Computed values

- Sr3V2O8 (R-3m): r2SCAN (remark: doubtful) hole effective mass (harmonic mean over directions) 2.172 m_0
- CuPt-ordered Ga2PAs (R3m), at 0.5 GPa: PBEsol+SOC hole effective mass (harmonic mean over directions) 0.138 m_0
- C7H6FN3O4S2 (P1), +1.2% biaxial strain in the (001) plane: HSE06+D3 (remark: doubtful) hole effective mass (harmonic mean over directions) 6.512 m_0
- Hf2SnS4Se2 (P3m1), at 2 GPa: GLLB-SC hole effective mass (harmonic mean over directions) 0.368 m_0
- Ga2Al8P4Sb5As (C2), +2% biaxial strain in the (001) plane, other dimensions held: PBEsol hole effective mass (harmonic mean over directions) 0.178 m_0, ΔE vs. the undeformed cell 8.558 meV/atom, direction-averaged in-plane stress σ_ip (positive for tension) 2.704 GPa
- AgAuCl4 (C2/m): rev-vdW-DF2 (remark: doubtful) hole effective mass (harmonic mean over directions) 1.302 m_0
- Al5Sb3Se3 (Pmm2), +1.6% uniaxial strain along [010]: r2SCAN+D4 hole effective mass (harmonic mean over directions) 0.286 m_0
- RuO4 (C2/c), -1% biaxial strain in the (001) plane: LDA (remark: doubtful) hole effective mass (harmonic mean over directions) 1.832 m_0